{"formula": "SiO2(001) (P4_12_12)/rhombohedral Al2O3(01-12) heterojunction", "xc": "r2SCAN+rVV10 with HSE06 band edges", "valence-band edge of SiO2 above that of Al2O3 [eV]": -0.426, "conduction-band edge of SiO2 above that of Al2O3 [eV]": -1.07}
{"formula": "ZnSiO3(110)/Rb2O(100) heterojunction", "xc": "r2SCAN+rVV10 with HSE06 band edges", "valence-band edge of ZnSiO3 above that of Rb2O [eV]": -4.35, "conduction-band edge of ZnSiO3 above that of Rb2O [eV]": -1.55}
{"formula": "I-4 BAsO4(100) on F-43m ZnS(110)", "xc": "r2SCAN+rVV10 with HSE06 band edges", "valence-band edge of BAsO4 above that of ZnS [eV]": -3.79, "conduction-band edge of BAsO4 above that of ZnS [eV]": -0.448}
{"formula": "ThO2(111)/Si(111) heterojunction, coincidence cell 3", "xc": "r2SCAN+rVV10 with HSE06 band edges", "valence-band edge of ThO2 above that of Si [eV]": -3.43, "conduction-band edge of ThO2 above that of Si [eV]": 1.48}
{"formula": "Bi2S3(100)/hexagonal Si3N4(10-10) heterojunction", "xc": "r2SCAN+rVV10 with HSE06 band edges", "valence-band edge of Bi2S3 above that of Si3N4 [eV]": 0.312, "conduction-band edge of Bi2S3 above that of Si3N4 [eV]": -3.85}
{"formula": "Fd-3m ZnCr2O4(100) on Fdd2 Sr3P4(110)", "xc": "r2SCAN+rVV10 with HSE06 band edges", "valence-band edge of ZnCr2O4 above that of Sr3P4 [eV]": -1.87, "conduction-band edge of ZnCr2O4 above that of Sr3P4 [eV]": 0.889}
{"formula": "ferroelectric orthorhombic HfO2(110)/tetragonal BaTiO3(110) heterojunction", "xc": "r2SCAN+rVV10 with HSE06 band edges", "valence-band edge of HfO2 above that of BaTiO3 [eV]": -0.0278, "conduction-band edge of HfO2 above that of BaTiO3 [eV]": 2.73}
{"formula": "Ag2BaSnS4(010)/GaAs(111)A heterojunction, coincidence cell 2", "xc": "r2SCAN+rVV10 with HSE06 band edges", "valence-band edge of Ag2BaSnS4 above that of GaAs [eV]": 0.0889, "conduction-band edge of Ag2BaSnS4 above that of GaAs [eV]": 0.104}